Simulation summary

an isolated Hf adatom at the A-type step (square microfacet) of Co(0001) was studied in transition-state theory on RPBE (remark: the same calculation in r2SCAN+rVV10 missed its lab check on barriers), where its hop frequency per pathway on the terrace at 25 °C equals 2.3e+09 s⁻¹, its hop frequency per pathway on the terrace at 100 °C equals 8.3e+09 s⁻¹ and its hop frequency per pathway on the terrace at 250 °C equals 3.7e+10 s⁻¹.